First-principles data

## OH/H-terminated Si(100)-(2×1) (one of each per dimer, all OH on the same side of the dimer row), gain peak (mostly the antisymmetric C-H stretch of CH3 bonded to Si) in the infrared difference spectrum (after less before, reacting groups only, field normal to the surface, 20 cm-1 line width) of the step O-H* + SiMe3(NMe2) → O-SiMe3* + HNMe2, cell area 1.2 nm²
r²SCAN+rVV10 results
remark: the product may have lower forms
band position (harmonic approximation): 3097 cm^-1

## baddeleyite-type hafnium oxide, Sn-on-Hf substitution next to a C-on-O substitution (Sn_{Hf}–C_{O}), charge +2, at a 3-fold site of O, C1 symmetry, local vibrational mode: the 3rd highest of 3
DFT (r2SCAN) results
remark: its lab check passed, but had no case like this
harmonic wavenumber ν̃: 878 cm^-1
harmonic LVM frequency (defect carbon as ¹³C instead of ¹²C): 857 cm^-1
harmonic vibrational frequency with ¹⁸O substituted for ¹⁶O at an O site 1.44 Å from the defect C atom: 869 cm^-1

## alpha-quartz SiO2 (P3221), B on Si's site next to C on O's site, charge 0, C1 symmetry, local vibrational mode: the 2nd highest of 3, shared by the defect's C and B
HSE06 at r²SCAN's lattice results
remark: its lab check passed, but had no case like this
harmonic wavenumber ν̃: 1375 cm^-1

## beta-Si3N4 (P63/m), Mg on Si's site next to interstitial H, charge -1, C1 symmetry, local vibrational mode: the 2nd highest of 3 found about its light atoms, a bend or wag of H across its bond to N
HSE06 at r²SCAN's lattice results
remark: further local modes may be missing
harmonic wavenumber ν̃: 1369 cm^-1